{"compound": "SnPbCs₂IBr₅", "space_group": "Pmmm", "method": "revPBE+D3(BJ)", "ΔEf [eV atom⁻¹]": -1.69}